r²SCAN+rVV10, for the best-conducting or the mean polarisation gives Hf3SiC (space group Cmcm) (remark: above a zero of ε1 at 1.46 eV that is too damped to count) a lowest plasmon energy (best-conducting or mean polarization) of 19.14 eV.
DFT-r2SCAN gives spinel magnesium thioindate an E_f of -1.05 eV atom⁻¹.
r²SCAN, for the best-conducting or the mean polarisation gives TaZr2Te6 (space group C2/m) (remark: above a zero of ε1 at 2.10 eV that is too damped to count) a lowest plasmon energy (best-conducting or mean polarization) of 17.78 eV.
G0W0@r²SCAN (with r²SCAN's spin-orbit coupling added) predicts that Ca4Nb2O9 (space group P-3c1) has a calculated E_g^dir (G0W0+SOC) of 6.37 eV and a calculated offset of the smallest direct gap above the band gap in G0W0 with SOC of 0.00 eV.